crystal & symmetry & system & method & remark & result \\
\hline
trigonal NiSiP$_2$ & No. 156 & - & HSE06 & - & density of states within about 0.4 eV of the Fermi level 0.241 states/eV per atom \\
tetragonal PdAu$_{12}$Ag$_3$ intermetallic & No. 123 & neutral Va$_{\mathrm{Ag}}$ (site 1 of 2), 32-atom simulation cell & HSE06 & - & density of states within about 0.4 eV of the Fermi level 0.262 states/eV per atom \\
rhombohedral titanium niobium aluminum carbide Ti$_3$Nb$_2$Al$_2$C$_3$ & No. 160 & Zr$_{\mathrm{Nb}}$ (site 2 of 2), with 16.7% zirconium & PBEsol & - & density of states within about 0.4 eV of the Fermi level 0.353 states/eV per atom \\
orthorhombic La$_2$Pd$_3$ZnSn$_4$ intermetallic & No. 21 & - & PBEsol & - & density of states within about 0.4 eV of the Fermi level 0.444 states/eV per atom \\
cubic calcium gallium nitride Ca$_3$GaN & No. 221 & neutral Va$_{\mathrm{N}}$, 35-atom simulation cell & mBEEF & - & density of states within about 0.4 eV of the Fermi level 0.654 states/eV per atom \\
cubic cobalt platinum telluride Co$_2$PtTe$_4$ & No. 227 & - & r2SCAN & - & density of states within about 0.4 eV of the Fermi level 0.409 states/eV per atom \\
tetragonal BaYCuNiO$_5$ & No. 99 & - & r²SCAN+rVV10 & - & density of states within about 0.4 eV of the Fermi level 0.357 states/eV per atom \\
trigonal titanium molybdenum ruthenium nitride TiMo$_2$RuN$_4$ & No. 164 & C$_{\mathrm{N}}$ (next to 3 Mo and 3 Ti), 1/16 substitution & AM05 & doubtful: the cells may differ in a second way, such as a distortion that only some of them made, so their differences needn't come from the stated change & density of states within about 0.4 eV of the Fermi level 0.627 states/eV per atom \\
tetragonal TaIr$_2$Cu intermetallic & No. 139 & neutral Ta$_{\mathrm{Cu}}$, 32-atom simulation cell & r²SCAN+rVV10 & - & density of states within about 0.4 eV of the Fermi level 0.429 states/eV per atom \\
orthorhombic Ir$_5$Al$_6$ intermetallic & No. 71 & - & SOGGA & - & density of states within about 0.4 eV of the Fermi level 0.259 states/eV per atom \\
GeSi5C2 & P3m1 & - & PBEsol & - & density of states within about 0.4 eV of the Fermi level 0.264 states/eV per atom \\
tetragonal cobalt nickel silicide Co$_3$NiSi$_4$ & No. 123 & Fe$_{\mathrm{Co}}$ (site 3 of 3), with 16.7% iron & PBEsol & - & density of states within about 0.4 eV of the Fermi level 0.640 states/eV per atom; spin polarisation near the Fermi level -19.26 %; net spin moment of the cell 2.597 μB; largest spin moment on one atom 0.994 μB \\
tetragonal PdAuSn$_4$ intermetallic & No. 123 & Sb$_{\mathrm{Sn}}$, 1/16 substitution & r²SCAN+D3(BJ) & - & density of states within about 0.4 eV of the Fermi level 0.410 states/eV per atom \\
Hf3TiN2 & Amm2 & neutral Hf vacancy (site 1 of 2), 24-atom cell & r2SCAN & - & density of states within about 0.4 eV of the Fermi level 0.494 states/eV per atom \\
tetragonal ScNbPd$_6$ intermetallic & No. 123 & Ni$_{\mathrm{Pd}}$ (next to 4 Nb and 8 Pd), 1/24 substitution & r²SCAN+rVV10 & - & density of states within about 0.4 eV of the Fermi level 0.428 states/eV per atom \\
Ba8Pd3P & R-3m & neutral Pd vacancy, 24-atom cell & r2SCAN & - & density of states within about 0.4 eV of the Fermi level 0.836 states/eV per atom \\
antiperovskite Co$_3$CuN & - & B$_{\mathrm{N}}$, 1/8 substitution & PBEsol & - & density of states within about 0.4 eV of the Fermi level 1.098 states/eV per atom; spin polarisation near the Fermi level -53.95 %; net spin moment of the cell 30.88 μB; largest spin moment on one atom 1.331 μB \\
orthorhombic La$_2$AuCu$_4$Sn$_3$ intermetallic & No. 21 & - & HSE06 & - & density of states within about 0.4 eV of the Fermi level 0.349 states/eV per atom \\
tetragonal Ta$_2$Pd$_9$Zn intermetallic & No. 123 & neutral Zn$_{\mathrm{Pd}}$ (site 2 of 4), 24-atom simulation cell & r²SCAN+SOC & - & density of states within about 0.4 eV of the Fermi level 0.507 states/eV per atom \\
hexagonal Hf$_3$C$_2$Si & No. 194 & - & MS0 & - & density of states within about 0.4 eV of the Fermi level 0.255 states/eV per atom \\
monoclinic TaWS$_3$Se & No. 6 & - & rVV10 & - & density of states within about 0.4 eV of the Fermi level 0.489 states/eV per atom \\
tetragonal magnesium titanium iridium boride Mg$_2$TiIr$_5$B$_2$ & No. 127 & - & HSE06 & doubtful & density of states within about 0.4 eV of the Fermi level 0.169 states/eV per atom \\
tetragonal Pt$_4$AgZn$_5$ intermetallic & No. 123 & neutral Va$_{\mathrm{Pt}}$ (site 2 of 2), 40-atom simulation cell & r2SCAN & - & density of states within about 0.4 eV of the Fermi level 0.234 states/eV per atom \\
trigonal VZrS$_2$Se$_2$ & No. 164 & - & TPSS & - & density of states within about 0.4 eV of the Fermi level 0.422 states/eV per atom; spin polarisation near the Fermi level 66.53 %; largest spin moment on one atom 1.211 μB \\
tetragonal Co$_3$Ni$_4$Al$_7$ intermetallic & No. 99 & - & v2-sregTM & doubtful: a missing or small moment may come from starting with too little spin, or none & density of states within about 0.4 eV of the Fermi level 0.489 states/eV per atom \\
hexagonal La$_3$Rh$_2$Ga$_3$ intermetallic & No. 189 & - & WC & - & density of states within about 0.4 eV of the Fermi level 0.778 states/eV per atom \\
tetragonal hafnium cobalt germanide HfCo$_4$Ge$_6$ & No. 121 & Zn$_{\mathrm{Ge}}$ (site 1 of 2), 1/18 substitution & r2SCAN & - & density of states within about 0.4 eV of the Fermi level 0.474 states/eV per atom \\
rhombohedral AgCuNiSn intermetallic & No. 166 & neutral Va$_{\mathrm{Sn}}$ (next to 6 Cu and 2 Ni), 32-atom simulation cell & HSE06 & - & density of states within about 0.4 eV of the Fermi level 0.294 states/eV per atom \\
trigonal calcium yttrium palladium boride CaYPd$_8$B$_2$ & No. 162 & - & PBEsol & - & density of states within about 0.4 eV of the Fermi level 0.305 states/eV per atom \\
monoclinic ordered Ba$_{0.5}$Sr$_{0.5}$Si$_2$ & No. 10 & - & mBEEF & - & density of states within about 0.4 eV of the Fermi level 0.173 states/eV per atom; energy of mixing from BaSi2 and SrSi2 in the P-3m1 structure 3.518 meV/atom \\
trigonal iridium germanide IrGe$_4$ & No. 152 & Zn$_{\mathrm{Ir}}$, 1/6 substitution & PBEsol & - & density of states within about 0.4 eV of the Fermi level 0.289 states/eV per atom \\
tetragonal Au$_5$CuBi intermetallic & No. 123 & Ni$_{\mathrm{Cu}}$, 1/4 substitution & PBEsol & - & density of states within about 0.4 eV of the Fermi level 0.420 states/eV per atom \\